First-principles data

Rb₃HCl₂ (P3̄m1)
functional: DFT (r2SCAN)
electron band mass: 0.48 m_0

4Ha-NbSe₂, phosphorus-for-selenium substitution (P_Se) (site 1 of 4), site fraction 1/24
functional: r²SCAN+D3(BJ)
substitutional energy: 1.48 eV